Calculated properties

YPtCrO5 [P212121] by r²SCAN+U -> computed band gap 1.46 eV
V3Ni20B6 [Fm-3m] by r2SCAN -> ΔEf -0.31 eV/atom